{"formula": "Ge5SiN8", "sg": "F-43m", "xc": "PET-MAD-S 1.6+D3(BJ) (machine-learned potential)", "wavenumber of the lowest-lying optical phonon at the Brillouin zone centre (negative if imaginary) [1/cm]": 155.0}
{"formula": "Al2NP", "sg": "P-4m2", "case": "+1.6% biaxial strain in the (110) plane", "xc": "DFT (PBE)", "wavenumber of the lowest-lying optical phonon at the Brillouin zone centre (negative if imaginary) [1/cm]": 205.6}
{"formula": "AgAlZr2O6", "sg": "P4/mmm", "xc": "MACE-MPA-0 (machine-learned potential)", "wavenumber of the lowest-lying optical phonon at the Brillouin zone centre (negative if imaginary) [1/cm]": -337.9}
{"formula": "Ca3PSb", "sg": "Pmm2", "case": "-0.75% biaxial strain parallel to (010)", "xc": "DFT (PBE)", "wavenumber of the lowest-lying optical phonon at the Brillouin zone centre (negative if imaginary) [1/cm]": 61.29}
{"formula": "CaZrO3", "sg": "P4mm", "xc": "AM05", "wavenumber of the lowest-lying optical phonon at the Brillouin zone centre (negative if imaginary) [1/cm]": 70.14}
{"formula": "In3PAsSb", "sg": "P3m1", "xc": "DFT (PBEsol)", "wavenumber of the lowest-lying optical phonon at the Brillouin zone centre (negative if imaginary) [1/cm]": 29.97}
{"formula": "WMo", "sg": "R-3m", "case": "at a pressure of 6 GPa", "xc": "DFT (PBEsol)", "wavenumber of the lowest-lying optical phonon at the Brillouin zone centre (negative if imaginary) [1/cm]": 138.2}
{"formula": "CdZn4S5", "sg": "I-4m2", "xc": "DFT (PBE)", "wavenumber of the lowest-lying optical phonon at the Brillouin zone centre (negative if imaginary) [1/cm]": 47.18}